Calculated properties

wurtzite AlN in P63mc, Ti on Al's site next to interstitial H, charge -2, spin 1, about Cs symmetry, nucleus: Al with 4 N at 1.80 to 1.91 Å, 3.15 Å from the atom with the most spin, mean of 2 alike | PBEsol on HSE06 geometries (remark: the isotropic part lacks core polarization) | isotropic ²⁷Al hyperfine coupling a 20.5 MHz | axial ²⁷Al hyperfine coupling b (A∥ = a + 2b) 0.73 MHz